Simulation summary

* CoFe2YC (space group P4/mmm, no. 123): rVV10 (remark: doubtful: it includes the strain energy of another functional's geometry) formation energy from the elements 0.0 eV atom⁻¹
* Sc5Bi4Se (space group I4/m): DFT-r2SCAN formation energy from the elements -1.0 eV atom⁻¹
* 15R-ZnS (space group R3m), -0.75% uniaxial strain along [0001]: vdW-DF-C09 theoretical minimum vertical band gap 2.289 eV [experiment: unstrained ZnS (sphalerite, F-43m): band gap = 3.6 eV]
* Sc3PTe2 (space group C2/c): MACE-MPA-0 (machine-learned potential) shear modulus (VRH average) 40.84 GPa, Hill Young's modulus EH 101.7 GPa, Poisson's ratio (Voigt–Reuss–Hill average) 0.245, isotropic aggregate VP 4.918 km s⁻¹, polycrystalline transverse sound velocity 2.859 km s⁻¹, Debye temperature derived from elastic moduli 330.5 K
* Pb3PdSr (space group I4mm, no. 107), constrained to the SrPdSn3 lattice: r2SCAN+rVV10+SOC (remark: doubtful) electronic density of states near the Fermi level (within about 0.2 eV) 0.272 states/eV per atom
* hexagonal dichromium nitride, under uniaxial strain of +3% in the [1-100] direction: r2SCAN-L theoretical band-gap energy 0.0 eV [experiment: unstrained Cr2N (P-31m): band gap = 0 eV (metallic, no gap)]
* Ga2TaZr3 (space group P-3m1, no. 164), constrained to the Zr3TaSn2 lattice: DFT-HSE06 theoretical band-gap energy 0.0 eV
* Cs5AuO2S (space group P4/mmm): DFT-PBEsol elastic constant C33 56.17 GPa, elastic constant C44 4.66 GPa, optical transition energy (median) 6.062 eV, Poisson's ratio (Voigt–Reuss–Hill average) 0.342, isotropic aggregate VP 2.640 km s⁻¹, polycrystalline transverse sound velocity 1.295 km s⁻¹
* manganese aluminum (MnAl) (space group Pm-3m, no. 221), (001) plane strained biaxially by +1.6%: MS1 electronic density of states near the Fermi level (within about 0.2 eV) 0.611 states/eV per atom, avg. Fermi velocity vF 4.204 10⁵ m/s, degree of spin polarisation around EF -5.17 %, maximum local spin moment 2.615 Bohr magnetons, elastic strain energy 14.83 meV atom⁻¹, average in-plane stress (tensile positive) -4.695 GPa [experiment: unstrained MnAl (τ, P4/mmm): ordered moment = 1.94 μB (for Mn)]
* La12Sn3Al (space group P4/mmm): PET-OMat-S (machine-learned potential) shear modulus (VRH average) 20.32 GPa, Hill Young's modulus EH 52.28 GPa, elastic constant C11 57.60 GPa, elastic constant C12 31.82 GPa, elastic constant C13 32.28 GPa, elastic constant C33 58.87 GPa
* Fe2S3N (space group Cc): r2SCAN+rVV10 volume 12 A^3/atom
* Au5Pd3Nb (space group Imm2, no. 44): MACE-MPA-0 (machine-learned potential) formation energy from the elements -0.2 eV atom⁻¹